Computed values

With r²SCAN+rVV10, we obtain for Mo(CO)6 adsorbed on bare cubic TaN(100), distorted (supercell area of 1.54 nm²) (remark: a structure isn't fully relaxed; the ideal slab's distortion is peculiar to this cell) a nearest-neighbour distance from the molecule's C to surface Ta of 2.07 angstrom, a nearest-neighbour distance from the molecule's O to surface Ta of 2.12 angstrom, a maximum fractional increase in the molecule's Mo-C bond length upon adsorption of 12 % and a q$_{Bader}$ of the adsorbed molecule of -2.83 e.